Computed values

At the PET-OMat-S (machine-learned potential) level, ScMgAu2 (space group P4/mmm) shows a lowest zone-centre optic mode frequency (negative when imaginary) of 60.31 cm^-1. At the PBEsol level, Ge1 Si1 Ti2 Zr2 (space group P4mm, tetragonal) (under biaxial strain of -1% in the (001) plane) shows a lowest zone-centre optic mode frequency (negative when imaginary) of 134.2 cm^-1. According to evGW@r2SCAN, Ba1 Te1 (space group Pm-3m, cubic) has a computed Eg^dir of 2.388 eV. According to LDA (VWN), Co1 Mg1 Zr1 (space group Cmcm, orthorhombic) has a density of electronic states g(E) within roughly 0.2 eV on either side of the Fermi level of 0.693 states/eV per atom. At the r2SCAN+D3(BJ) level, Bi2 S1 Se2 (space group C2/m, monoclinic) shows a formation enthalpy of -0.41 eV per atom. At the rev-vdW-DF2 level, Au1 In3 Pd2 (space group P-3m1, trigonal) shows a lowest zone-centre optic mode frequency (negative when imaginary) of 47.23 cm^-1. According to PET-OMat-S (machine-learned potential), Ni1 Ru5 (space group P-6m2, hexagonal) (+2.4% strain applied along the [1-100] axis) has a lowest zone-centre optic mode frequency (negative when imaginary) of 82.32 cm^-1. At the HSE06 level, Al1 In3 Mg2 Y6 (space group I4mm, tetragonal) (keeping the Y6Zn2AlIn3 lattice) shows a computed band gap of 0.00 eV. According to LDA, Al2BP2As (space group I-4m2) has an electron band mass of 0.32 m_e. According to r2SCAN, Cu1 Ti1 Zr2 (space group P4/mmm, tetragonal) has a bulk resistivity at room temperature of 42.6 μΩ cm. At the r2SCAN level, TiGaSi (space group Cmcm) (at 12 GPa) shows a lowest zone-centre optic mode frequency (negative when imaginary) of 129.7 cm^-1. At the SevenNet-l3i5 (machine-learned potential) level, Ni1 Rh3 Zr8 (space group P422, tetragonal) shows a mean atomic volume of 19.9 Å3/atom. According to PBEsol, CsCuS (space group Cmcm) (-1.2% uniaxial strain along [010]) has a mean atomic volume of 32.4 Å3/atom. At the PBEsol level, ordered MgSe0.5Te0.5 (space group P4/mmm, tetragonal) (remark: without LO-TO splitting) shows a highest-frequency Γ mode without LO–TO splitting of 247 cm^-1. At the r2SCAN+SOC level, F6 La1 W1 (space group Fm-3m, cubic) shows a mean atomic volume of 21.0 Å3/atom. According to HSE06, Cl4 K1 Tl1 (space group I41/a, tetragonal) has a computed band gap of 3.67 eV.